Computed values

Task: estimate the PBEsol result for cubic Zn4Au8Fe3Mn (Pm-3m).
Answer: energy of mixing from MnAu2Zn and FeAu2Zn in the Fm-3m structure -4.977 meV/atom

Q: What does r2SCAN+D3(BJ)-ATM give for the orthorhombic Ag2GeTe3(010) surface (Cmc2_1) (7.6 Å thin film)?
A: The ionization potential is 5.27 eV.

Task: estimate the EAM (force field) result for tetragonal Cu5Ni2Pt (I4/mmm).
Answer: lowest optical phonon at the zone centre (negative if imaginary) 105.8 cm⁻¹

Task: estimate the PBEsol result for a (100)-oriented slab of BiCdBaF (~9 Å thick, indexed on the ordered crystal's axes, outermost Bi replaced by As).
Answer: electron affinity 2.20 eV

Task: estimate the PBEsol result for tetragonal ZnCoIr2 (I-4m2).
Answer: calculated band gap 0.00 eV

Task: estimate the PBEsol result for monoclinic Tl2SeSO4F2 (Pm).
Answer: energy of formation -1.28 eV per atom

Q: What does r²SCAN give for a neutral Cu-on-Mn antisite in MnCu4In (P63mc) (36-atom cell, from the pure elements)?
A: The defect formation energy is 0.73 eV.

Task: estimate the HSE06 result for tetragonal Ga2InPtLa (P4/nmm) (remark: doubtful: it includes the strain energy of another functional's geometry).
Answer: energy of formation -0.90 eV per atom